DFT results

Within MS2, BGaP2 (P-4m2) is found to have a mean electron mass of 0.26 electron masses.